DFT results

| Compound | Case | Method | Remark | log10 of the equilibrium fractional coverage by the intact molecule at 400 °C, ignoring reactions |
|---|---|---|---|---|
| a-SiO$_2$ with an OH site density of 4.1 sites/nm² | MoO2Cl2 adsorbed on a full inhibitor layer of 2,2,6,6-tetramethyl-3,5-heptanedione (enol) (bound by Hthd + OH* → C11H19O2* + H2O; 1.4 per nm²), cell footprint 1.45 nm², gas pressure set to 10 Pa | transition-state theory on HSE06-D3(BJ)//r²SCAN+rVV10 | not checked against measurements; one patch of a glass that a learned potential made; the reference layer relaxed to a lower form; the slab has a lower form; with estimated vibrations | -8.1 |